Calculated properties

* SiO2/Ge(001) interface with a nearby oxygen vacancy, d = 2.8 Å from interface 2 into a-SiO2, local coordination 2 × Si: TASK (remark: one site in one model; shallow levels aren't counted) equilibrium charge state for any Fermi level position in the Ge gap 0.00 e
* interstitial O near the Ge(001)/GeO2 interface, 3.8 Å into the Ge from interface 1, bonded to 2 Ge at charge 0: TASK (remark: one site in one model; shallow levels aren't counted) equilibrium charge state for any Fermi level position in the Ge gap 0.00 e